Computed values

ZnCu6Sc2 [P-3m1, No. 164] was studied in r2SCAN, where its real part of the dielectric function at 633 nm equals -11 and its imaginary part of the dielectric constant at a wavelength of 633 nm equals 12.
Within r2SCAN, Ni3Y2Si [P6_3/mmc, No. 194] is found to have a real part of the dielectric function at 633 nm of 2.1 and an imaginary part of the dielectric constant at a wavelength of 633 nm of 21.
Al3VSc2 [R-3m, No. 166] was studied in r2SCAN, where its real part of the dielectric function at 633 nm equals 4.6 and its imaginary part of the dielectric constant at a wavelength of 633 nm equals 23.
Ca3Ni4Ga4 [I-43m] was studied in r2SCAN, where its real part of the dielectric function at 633 nm equals -1.9 and its imaginary part of the dielectric constant at a wavelength of 633 nm equals 14.
CeBeH5 [Imm2] was studied in r2SCAN, where its real part of the dielectric function at 633 nm equals 6.8 and its imaginary part of the dielectric constant at a wavelength of 633 nm equals 3.0.
Within r2SCAN+rVV10, SnTe5 [C2/m, No. 12] is found to have a real part of the dielectric function at 633 nm of 16 and an imaginary part of the dielectric constant at a wavelength of 633 nm of 28.
Within r2SCAN, Ti2Mn2Fe2GeSi [P-4m2] is found to have a real part of the dielectric function at 633 nm of 5.0 and an imaginary part of the dielectric constant at a wavelength of 633 nm of 24.
GaNiFeV [F-43m, No. 216] was studied in r2SCAN, where its real part of the dielectric function at 633 nm equals 7.0 and its imaginary part of the dielectric constant at a wavelength of 633 nm equals 29.
Within r2SCAN, In4NiMg [I4/mcm, No. 140] is found to have a real part of the dielectric function at 633 nm of -13 and an imaginary part of the dielectric constant at a wavelength of 633 nm of 37.
RuScSb [Pnma, No. 62] was studied in r2SCAN, where its real part of the dielectric function at 633 nm equals 9.7 and its imaginary part of the dielectric constant at a wavelength of 633 nm equals 21.
Within r2SCAN, Cu4Sr2As3P [P-4m2, No. 115] is found to have a real part of the dielectric function at 633 nm of 2.2 and an imaginary part of the dielectric constant at a wavelength of 633 nm of 4.0.
Within r2SCAN, Sc2Ag [Cmcm] is found to have a real part of the dielectric function at 633 nm of -2.4 and an imaginary part of the dielectric constant at a wavelength of 633 nm of 14.
RhLaAs [I4_1md, No. 109] was studied in r2SCAN, where its real part of the dielectric function at 633 nm equals 3.1 and its imaginary part of the dielectric constant at a wavelength of 633 nm equals 22.
Within r2SCAN, Sn3PdIr2Sc3 [P-62m, No. 189] is found to have a real part of the dielectric function at 633 nm of 8.0 and an imaginary part of the dielectric constant at a wavelength of 633 nm of 18.
Within r2SCAN, SnPu3H [Pm-3m, No. 221] is found to have a real part of the dielectric function at 633 nm of 4.1 and an imaginary part of the dielectric constant at a wavelength of 633 nm of 24.
Ruddlesden-Popper Co2Sr3O7 was studied in r2SCAN+U, where its real part of the dielectric function at 633 nm equals -1.6 and its imaginary part of the dielectric constant at a wavelength of 633 nm equals 11.